Simulation summary

With DFT-PBEsol, we obtain for Hf2 Mg1 (R-3m) a single-crystal elastic constant C33 of 161.6 GPa, a single-crystal elastic constant C44 of 49.24 GPa, a Γ-point frequency of the computational cell's topmost phonon branch of 240.7 cm⁻¹, a ν_VRH of 0.229, a polycrystalline P-wave velocity of 3.987 km/s and a polycrystalline transverse sound velocity of 2.364 km/s. With DFT-PBEsol, we obtain for In3 Ir2 (P-3m1) a single-crystal elastic constant C33 of 282.1 GPa, a single-crystal elastic constant C44 of 48.64 GPa, a ν_VRH of 0.341, a polycrystalline P-wave velocity of 4.202 km/s, a polycrystalline transverse sound velocity of 2.065 km/s and a θ_D^el of 258.0 K. With hybrid DFT (HSE06), we obtain for γ-TiAl (P4/mmm) a single-crystal elastic constant C33 of 193.1 GPa, a single-crystal elastic constant C44 of 125.3 GPa, a ν_VRH of 0.219, a polycrystalline P-wave velocity of 7.787 km/s, a polycrystalline transverse sound velocity of 4.672 km/s and a θ_D^el of 610.4 K. As measured, TiAl (γ, P4/mmm) has a Poisson's ratio of 0.238.